a bilayer of MoSSe (Se-Mo-S from the bottom) on MoSSe (S-Mo-Se from the bottom) sliding from AbA BcB to AbA CaC stacking, under a vertical pressure of 2 GPa, sites lettered from the bottom, anions in capitals / LDA (remark: not checked against measurements) / shear domain-wall energy per unit length in the FK model 1.349 eV/nm / energy per unit length of a tensile strain soliton (FK model) 2.156 eV/nm / tensile DW width (FK model) 4.42 nm